Simulation summary

With r2SCAN, we obtain for the tetragonal AuAg2SiSe4(100) surface (I-42m, No. 121) (film 14.4 angstroms in thickness) a surface energy of 0.28 J/m2.

Calculations on the monoclinic YbFeGe(010) surface (C2/m, No. 12) (film 4.1 angstroms in thickness) with HSE06 yield a calculated band gap of 0.00 eV.

Calculations on monoclinic Sr2Mg2GaSn (P21/m, No. 11) with r2SCAN+rVV10 yield an energy of formation of -0.53 eV/atom.

Calculations on the tetragonal CaGa2SiN4(100) surface (I-42m, No. 121) (film 12.3 angstroms in thickness) with LDA yield a calculated smallest direct gap of 0.455 eV.

Calculations on tetragonal Sr2MnReSi2 (P-4m2, No. 115) with r2SCAN yield a bulk modulus of 27 GPa.

Calculations on the monoclinic NaVF4(001) surface (P21/c, No. 14) (film 7.3 angstroms in thickness) with PBEsol yield a surface energy of 0.51 J/m2.

Calculations on orthorhombic SnGe3Te4 (Amm2, No. 38) with vdW-DF yield a volume of 35.0 Å³/atom.

With r2SCAN, we obtain for the monoclinic Ga3AlBAs5(010) surface (Cm, No. 8) (film 7.7 angstroms in thickness) a surface energy of 0.69 J/m2.

With r2SCAN, we obtain for tetragonal MgAgCu2 (I-4m2, No. 119) a density of states within about 0.2 eV of the Fermi level of 0.287 states/eV per atom and a mean Fermi velocity of 11.86 10⁵ m/s.

Calculations on an Al_Fe center in orthorhombic FePd2Ni5 (Pbam, No. 55) (1 of 4 replaced) with HISS yield a density of states within about 0.4 eV of the Fermi level of 0.208 states/eV per atom, a spin polarisation near the Fermi level of -21.56 %, a net spin moment of the cell of 30.34 μB and a largest spin moment on one atom of 3.523 μB.

With r2SCAN, we obtain for the tetragonal ScPt2In(110) surface (P4/mmm, No. 123) (film 12.1 angstroms in thickness) (remark: doubtful) a density of states within about 0.2 eV of the Fermi level of 0.426 states/eV per atom.

Calculations on tetragonal Pt4Au (I4/m, No. 87) with optPBE-vdW yield a density of states within about 0.2 eV of the Fermi level of 1.434 states/eV per atom.

Calculations on a Co_Ru center in orthorhombic Y3RuO7 (C2221, No. 20) (1 of 4 replaced) with PBEsol (remark: not the ground state; doubtful: the cells may be in different spin or electronic states, so their differences needn't come from the stated change) yield a substitution energy of 1.06 eV.

With PET-OMAD-S (machine-learned potential), we obtain for the orthorhombic Pb4S3Se(100) surface (Pmmn, No. 59) (film 8.4 angstroms in thickness) a surface energy of 0.35 J/m2.

With rev-vdW-DF2, we obtain for the monoclinic TaMo10(110) surface (C2/m, No. 12) (film 8.3 angstroms in thickness) a density of states within about 0.2 eV of the Fermi level of 0.903 states/eV per atom.

Calculations on an Ag_Au center in hexagonal LaAuBi (P63/mmc, No. 194) (1 of 12 replaced) with r2SCAN+rVV10 yield a substitution energy of 0.43 eV.